Relaxed structures from a DFT study of the reaction Al(N(CH3)2)3* → Al(N(CH3)2)2* + N(CH3)2* on Al-terminated RuAl(100) precovered with 1.9 acac per nm²

They can include metastable forms and reference structures, such as a clean host or a free molecule. Learned potentials proposed many of the starting structures, and made any amorphous part.

A slab (Al72C15H21O6Ru54), relaxed in rev-vdW-DF2 with the first 72 atoms held:
168
Lattice="12.6974 0 0 0 12.6974 0 0 0 27.5" pbc="T T F"
Al 0 0 6
Al 4.233 0 6
Al 8.465 0 6
Al 2.116 2.116 6
Al 6.349 2.116 6
Al 10.581 2.116 6
Al 0 4.233 6
Al 4.233 4.233 6
Al 8.465 4.233 6
Al 2.116 6.349 6
Al 6.349 6.349 6
Al 10.581 6.349 6
Al 0 8.465 6
Al 4.233 8.465 6
Al 8.465 8.465 6
Al 2.116 10.581 6
Al 6.349 10.581 6
Al 10.581 10.581 6
Ru 2.116 0 7.496
Ru 6.349 0 7.496
Ru 10.581 0 7.496
Ru 0 2.116 7.496
Ru 4.233 2.116 7.496
Ru 8.465 2.116 7.496
Ru 2.116 4.233 7.496
Ru 6.349 4.233 7.496
Ru 10.581 4.233 7.496
Ru 0 6.349 7.496
Ru 4.233 6.349 7.496
Ru 8.465 6.349 7.496
Ru 2.116 8.465 7.496
Ru 6.349 8.465 7.496
Ru 10.581 8.465 7.496
Ru 0 10.581 7.496
Ru 4.233 10.581 7.496
Ru 8.465 10.581 7.496
Al 0 0 8.993
Al 4.233 0 8.993
Al 8.465 0 8.993
Al 2.116 2.116 8.993
Al 6.349 2.116 8.993
Al 10.581 2.116 8.993
Al 0 4.233 8.993
Al 4.233 4.233 8.993
Al 8.465 4.233 8.993
Al 2.116 6.349 8.993
Al 6.349 6.349 8.993
Al 10.581 6.349 8.993
Al 0 8.465 8.993
Al 4.233 8.465 8.993
Al 8.465 8.465 8.993
Al 2.116 10.581 8.993
Al 6.349 10.581 8.993
Al 10.581 10.581 8.993
Ru 2.116 0 10.489
Ru 6.349 0 10.489
Ru 10.581 0 10.489
Ru 0 2.116 10.489
Ru 4.233 2.116 10.489
Ru 8.465 2.116 10.489
Ru 2.116 4.233 10.489
Ru 6.349 4.233 10.489
Ru 10.581 4.233 10.489
Ru 0 6.349 10.489
Ru 4.233 6.349 10.489
Ru 8.465 6.349 10.489
Ru 2.116 8.465 10.489
Ru 6.349 8.465 10.489
Ru 10.581 8.465 10.489
Ru 0 10.581 10.489
Ru 4.233 10.581 10.489
Ru 8.465 10.581 10.489
Al 4.222 4.227 11.941
Al 8.476 4.239 11.946
Al 4.251 0 11.958
Al 2.121 2.121 11.951
Al 6.349 2.094 11.972
Al 10.579 2.11 11.955
Al 0.003 4.238 11.953
Al 2.114 6.352 11.953
Al 6.352 6.363 11.965
Al 10.573 6.361 11.965
Al 4.237 8.471 11.961
Al 8.465 8.468 11.983
Al 12.685 8.464 11.974
Al 2.118 10.578 11.955
Al 6.358 10.583 12
Al 10.576 10.575 11.975
Al 0.001 12.695 11.952
Al 8.454 12.688 11.968
Ru 2.126 0.007 13.489
Ru 0.005 2.118 13.542
Ru 4.258 2.12 13.536
Ru 8.443 2.121 13.533
Ru 2.112 4.233 13.513
Ru 6.348 4.231 13.453
Ru 10.593 4.232 13.501
Ru 4.251 6.345 13.502
Ru -0.001 6.371 13.539
Ru 8.429 6.373 13.548
Ru 2.092 8.468 13.52
Ru 10.575 8.488 13.55
Ru 4.251 10.585 13.519
Ru 8.469 10.558 13.547
Ru 12.688 10.564 13.526
Ru 10.59 12.678 13.506
Ru 6.351 0.009 13.589
Ru 6.362 8.445 13.564
Al 10.566 2.1 14.75
Al 4.241 4.239 14.736
Al 8.47 4.256 14.724
Al 4.226 8.463 14.746
Al 4.226 -0.001 14.777
Al 2.139 2.113 14.765
Al 0 4.255 14.771
Al 2.135 6.356 14.753
Al 10.562 6.365 14.75
Al 2.121 10.592 14.759
Al 0.018 12.674 14.758
Al 8.483 12.675 14.758
Al 6.35 2.175 14.95
Al 6.325 6.29 14.947
Al 6.365 10.556 14.947
Al 10.584 10.58 14.945
Al 8.465 8.474 14.957
Al 12.667 8.474 14.954
O 6.316 2.817 16.704
O 6.117 5.924 16.74
O 0.046 8.527 16.792
O 8.409 8.539 16.78
O 6.231 10.5 16.773
O 10.725 10.656 16.782
H 8.778 1.858 17.306
H 10.836 0.505 17.469
H 2.576 8.462 17.529
C 0.635 9.363 17.604
C 11.597 11.205 17.58
C 7.128 3.143 17.664
C 6.518 5.618 17.923
C 8.644 9.084 17.919
C 0.143 10.639 17.923
C 6.703 10.7 17.953
C 8.078 2.081 18.136
H 10.628 8.314 18.079
C 11.142 12.474 18.242
C 7.132 4.4 18.291
C 1.862 8.831 18.288
H 5.657 12.544 18.265
H 7.544 1.144 18.35
C 7.863 10.115 18.48
H 6.539 7.665 18.587
H 0.743 11.215 18.629
C 9.747 8.457 18.723
C 5.861 11.608 18.812
H 10.237 12.264 18.84
H 11.909 0.226 18.886
H 1.587 7.958 18.906
H 2.356 9.579 18.922
H 8.662 2.39 19.013
C 6.282 6.669 18.974
H 4.882 11.129 18.983
H 9.419 7.458 19.058
H 7.653 4.428 19.25
H 5.203 6.685 19.21
H 8.135 10.419 19.491
H 10.019 9.053 19.604
H 6.321 11.833 19.782
H 6.83 6.468 19.904
